We ran a mean-field microkinetic model on r2SCAN+rVV10//rev-vdW-DF2 (worse than guessing on published processes) on WSi₂ thermal ALD with alternating WOCl₄ and SiH₄ pulses, WOCl₄ first, on Si-terminated tetragonal WSi₂(112) (doses: 10 Pa for 2 s then 100 Pa for 10 s, with 5 s purges) (remark: this model missed its lab check; some by-products' volatility is assumed; saturation is unsure, as dense layers rebuild the surface; no growth of WSi2, with solid SiO2 favoured; that may be false, as this functional puts deposition too far uphill; not yet steady) and found that its net Si growth per cycle (300 °C) is 0.00 atoms/nm² and its net W growth per cycle (300 °C) is 0.00 atoms/nm².
We ran a mean-field microkinetic model on RPBE//rev-vdW-DF2 (worse than guessing on published processes) on thermal ALD of TiSi₂ on silicon-terminated TiSi₂(111) (C54 structure) with TiCl₄ as the precursor followed by SiH₃Cl as the co-reactant (doses: 10 Pa for 2 s then 100 Pa for 10 s, with 5 s purges) (remark: this model missed its lab check; some by-products' volatility is assumed; saturation is unsure, as dense layers rebuild the surface; no growth of TiSi2; that may be false, as this functional puts deposition too far uphill) and found that its net Si growth per cycle (400 °C) is 0.00 atoms/nm² and its net Ti growth per cycle (400 °C) is 0.00 atoms/nm².